Calculated properties

DFT-LDA run on YSc3Al2N6 (Cm, No. 8) (remark: doubtful: it includes the strain energy of another functional's geometry) finished: mixing energy relative to Sc2AlN3 and Y2AlN3 in the C2/m structure = 29.16 meV per atom